HSE predicts that the Ba–Nb complex (BaHf–NbHf) in monoclinic hafnium oxide (charge 0, spin 1/2, about C1 symmetry, nucleus: Hf with 7 O at 2.03 to 2.22 Å, 2.17 Å from the atom with the most spin) (remark: this charge is never the stable one; the isotropic part lacks core polarization) has a smallest-magnitude principal value of the ¹⁷⁷Hf hyperfine tensor of -9.01 MHz, a hafnium-177 hyperfine interaction tensor eigenvalue with the middle absolute value of -9.37 MHz and a ¹⁷⁷Hf A-tensor eigenvalue of largest magnitude of -10.8 MHz. r²SCAN+rVV10 predicts that the etch step (*O)3Si(OH) + H2O(g) + H2O(g) → (*O)2Si(OH)2 + *OH + H2O(g) (H2O breaking the Si-O back bond, with a second H2O as the proton's relay) on non-crystalline SiO2 with free OH at an areal density of 1.4 nm⁻² (surface Si with pre-reaction bonds to O of 1.62, 1.63, 1.65 and 1.66 Å, of which the 1.66 Å one breaks, lateral cell area 1.45 nm²) (remark: one patch of a glass that a learned potential made; one site of one small amorphous model; the surface is metastable, as it has a lower form; so low a frequency is only rough) has a TS imag. freq. (lower limit) of 189 1/cm.